Calculated properties

Within r²SCAN with HSE06 band edges, Sb on Sn's site in Be2SnGeAs4 (space group I-4) is found to have a no. of unpaired e⁻ (charge +1) of 0.00 and a no. of unpaired e⁻ (charge 0) of 1.

An O interstitial in Li₂GeO₃ (space group Cmc2₁, #36) was studied in r²SCAN with HSE06 band edges, where its no. of unpaired e⁻ (charge +2) equals 0.00, its no. of unpaired e⁻ (charge +1) equals 1, its no. of unpaired e⁻ (charge 0) equals 0.00, its no. of unpaired e⁻ (charge -1) equals 1 and its no. of unpaired e⁻ (charge -2) equals 0.00.

Within r²SCAN with HSE06 band edges, a P vacancy in hexagonal Li₃P (remark: further charges may be stable) is found to have a no. of unpaired e⁻ (charge +2) of 1 and a no. of unpaired e⁻ (charge +1) of 0.00.

An O vacancy in MgS₂O₇ (space group P1̄, #2) (Wyck. 2i, x/a = 0.22, y/b = 0.52, z/c = 0.86) was studied in r²SCAN with HSE06 band edges (remark: From another starting structure this defect rearranged the whole cell, so a lower form exists, its energies are upper limits, and its levels may be wrong), where its no. of unpaired e⁻ (charge +2) equals 0.00, its no. of unpaired e⁻ (charge +1) equals 1, its no. of unpaired e⁻ (charge 0) equals 0.00, its no. of unpaired e⁻ (charge -1) equals 1 and its no. of unpaired e⁻ (charge -2) equals 0.00.